First-principles data

[r2SCAN+rVV10] Al₇ScN₈(010) surface (No. 8): surface energy per unit area = 3.44 J m-2
[PBEsol] PbTe₂(213) surface (No. 140): surface energy per unit area = 0.28 J m-2
[r2SCAN] ZnCdLi₂P₂(011̄5) surface (No. 160): surface energy per unit area = 0.62 J m-2
[r2SCAN+rVV10] SnHgSe(023) surface (No. 67): surface energy per unit area = 0.39 J m-2
[r2SCAN] NaCl-type YAs(100) surface: surface energy per unit area = 0.74 J m-2
[r2SCAN] Cu₃Ca₂Ge₅(120) surface (No. 72): surface energy per unit area = 0.77 J m-2
[r2SCAN] Zn₉Au₂Ho(111) surface (No. 141): surface energy per unit area = 1.26 J m-2
[r2SCAN] ZnCuAgGeTe₄(101) surface (No. 82): surface energy per unit area = 0.35 J m-2
[r2SCAN] Cd₂Ni₆CN(001) surface (No. 123), NSP calculation: surface energy per unit area = 1.42 J m-2
[r2SCAN] Nd₂TeS₂(011̄3) surface (No. 164): surface energy per unit area = 0.60 J m-2
[r2SCAN] Al₂Ta₃Si₄(130) surface (No. 5): surface energy per unit area = 2.27 J m-2
[r2SCAN+rVV10] ZnHg₂S₃(331̄) surface (No. 9): surface energy per unit area = 0.46 J m-2